formula	space group	system	method	remark	result
spinel Ni2GeO4	-	FM ordering	PBE0	-	theoretical VBM–CBM gap 4.3 eV
In3Al3N2As4	P3m1	-	PBEsol	-	D(E) averaged from about 0.4 eV below to about 0.4 eV above EF 0.117 states/eV per atom
CoCu3Al8	C2	-	MACE-MPA-0 (machine-learned potential)	without LO-TO splitting	top zone-centre optical mode 333 1/cm
Nb2ReS6	-	nanosheet	PBEsol	-	D(E) averaged from about 0.2 eV below to about 0.2 eV above EF 0.393 states/eV per atom
ZrTa4C5	R-3m	-	PBE	-	V/N 12 Å^3/atom
Co3PtNi8	C2/m	-	MACE-MPA-0 (machine-learned potential)	-	V/N 11 Å^3/atom
half-Heusler NbCoSb	-	biaxially strained by +2.4% in the (001) plane, cell otherwise fixed	PBEsol	doubtful: the average over energy may be far from the value at the Fermi level itself, and can even change the other way	D(E) averaged from about 0.2 eV below to about 0.2 eV above EF 1.639 states/eV per atom
AuSn2In2	C222	-	PBEsol	-	V/N 24 Å^3/atom